Calculated properties

Calculations on Fe6Cu3PdNi2 (P4/mmm) with BLYP yield a density of states within about 0.4 eV of the Fermi energy of 0.774 states/eV per atom, a spin polarization near EF of -53.52 % and a largest single-site spin moment (m_max) of 2.719 μ_B.
With DFT-PBEsol, we obtain for U2Co3Si (P63/mmc) (ε_biax = +3.6% in the (0001) plane, all other strains zero) a mean nearest-neighbour distance of 2.489 Å, a shortest Co–neighbor distance in the first coordination shell of 2.397 Å and a distance from Co to its farthest first-shell neighbor of 2.932 Å.
Calculations on HfRuGe (Pnma) (ε_biax = +1% in the (100) plane, all other strains zero) with DFT-HSE06 yield a density of states within about 0.4 eV of the Fermi energy of 0.176 states/eV per atom.
Calculations on K2HfRuO6 (Fm-3m) with DFT (LDA) yield a density of states within about 0.2 eV of the Fermi energy of 0.498 states/eV per atom and a largest single-site spin moment (m_max) of 0.000 μ_B.
With DFT-r2SCAN, we obtain for La3Pd2Ge4 (C2/m) (-0.5% [010] uniaxial strain) a density of states within about 0.2 eV of the Fermi energy of 0.503 states/eV per atom, a strain-induced change in total energy of 0.090 meV/atom and an applied uniaxial stress (σ > 0 for tension) of -0.385 GPa.
With DFT-r2SCAN, we obtain for orthorhombic Ti3Sn a distance from Sn to its farthest first-shell neighbor of 3.055 Å.
Calculations on Ti2TaAl3 (Cmmm) with mBEEF yield a density of states within about 0.2 eV of the Fermi energy of 0.608 states/eV per atom.
Calculations on CrPt5P (P4/mmm) (spin-parallel state) with DFT (LDA) yield a V/N of 14 Å³ per atom.
Calculations on Cs2AlGaC4O12 (P-1) with DFT-r2SCAN yield a computed energy gap of 4.8 eV.
With DFT-r2SCAN, we obtain for MnFeHfGe2 (I-4m2) (remark: doubtful) an elastic stiffness c44 of 69.71 GPa, a mL (most magnetic element) of 0.020 μ_B, a ν (Hill average) of 0.310, a longitudinal wave velocity of the polycrystalline aggregate of 4.707 km s⁻¹, an isotropic aggregate VS of 2.470 km s⁻¹ and an elastic Debye temperature θD of 330.2 K.
Calculations on an ultrathin sheet of InSiTe3 (ε_biax = +3% in plane) with DFT (LDA) yield an electron affinity of 4.7 eV.
With r2SCAN+D3(BJ), we obtain for C6H4ClN3 (P-1) (pressure: 0.5 GPa) a distance from N to its farthest first-shell neighbor of 1.396 Å and a change in cell volume of -3.236 %.